DFT results

formula & symmetry & system & functional & remark & result \\
\hline
(11-1) NaSr3SbO6 surface & C2/c & - & r2SCAN & - & ionization energy 4.38 eV \\
LiSr3Ca2YMg11N12 & Cm & - & a fit to the RPA's screening (on r2SCAN's bands) & - & screening wavenumber 1.31 Å⁻¹ \\
Zr4W3Mo3Re2 & P-6m2 & (10-12) surface & r2SCAN & - & surface energy 3.00 J m-2 \\
(101) NaLiAl2Te4 surface & I-4 & against: water & r2SCAN+rVV10 & from the mean of two faces 0.6 eV apart & semilocal ionisation potential IP = E_vac − EV 5.75 eV; χ (semilocal DFT) 2.95 eV \\
VO2F & P21/c & - & r2SCAN+U+rVV10 & - & compression modulus 25 GPa \\
Ti16O31 & C2/m & - & r2SCAN & - & crystallographic density Dx 3.75 g/cm³; formation energy with respect to competing phases 30 meV per atom; E_coh 6.75 eV/atom; electronic density of states at the Fermi level N(EF) 0.12 per eV per atom \\
K4CaI6 & R-3c & - & r2SCAN & - & net spin moment 0.00 μB per atom \\
Sc4GeP3 & Pm-3m & - & r2SCAN & - & G 54 GPa; E-modulus 136 GPa \\
CaYZrSb3 & Imm2 & - & r2SCAN & - & compression modulus 61 GPa \\
(111) TaNi12CuZn2 surface & I4/mmm & - & r2SCAN & - & work function φ 4.85 eV \\
(0001) Pa2CF surface & R-3m & - & r2SCAN+rVV10 & - & surface energy 0.93 J m-2 \\
Ba3LaY8O16 & Pmn21 & - & r2SCAN & - & crystallographic density Dx 5.87 g/cm³; formation energy with respect to competing phases 28 meV per atom; E_coh 6.74 eV/atom; electronic density of states at the Fermi level N(EF) 0.07 per eV per atom \\
LiYGaPN4 & I-4 & - & an estimate of Ce³⁺'s light (r2SCAN+U ΔSCF and a learned potential's force constants) & - & predicted Stokes shift ΔS of the Ce³⁺ activator 0.16 eV; estimated PL linewidth of each Ce(III) doublet component at T = 300 K 164 meV \\
NiRh2Zn & Fm-3m & - & r2SCAN & - & crystallographic density Dx 10.60 g/cm³; E_coh 4.44 eV/atom; electronic density of states at the Fermi level N(EF) 0.415 per eV per atom \\
YNb2C3 & P63/mmc & - & r2SCAN & - & volume 12.8 Å³/atom \\
Mn2AuTe6 & Pbca & - & r2SCAN & - & compression modulus 44 GPa \\
Al4Si2C5 & P1 & - & r2SCAN & - & net spin moment 0.00 μB per atom \\
RbHf7Nb2N10 & R-3m & - & r2SCAN & - & G 125 GPa; E-modulus 316 GPa \\
(103) CuAgAu2 surface & P4/mmm & - & r2SCAN & - & surface energy 1.08 J m-2 \\
RbKSn2O3 & R-3m & - & the study of doping limits (r2SCAN+rVV10, against HSE06's band edges) & - & VBM-referenced Fermi energy at the hole-doping limit -0.81 eV; n-type doping limit below the conduction band minimum -0.02 eV \\
CrTiSbO6 & Cmm2 & - & r2SCAN+U & - & formation enthalpy -2.42 eV/atom \\
Li5IrSn2 & P-4m2 & - & r2SCAN & - & G 31 GPa; E-modulus 76 GPa \\
Pb5Zr2Ti3O15 & Pmm2 & - & HSE06 & - & volume 13.8 Å³/atom \\
Tl4Al6SiO13 & I-4c2 & - & r2SCAN & - & net spin moment 0.00 μB per atom \\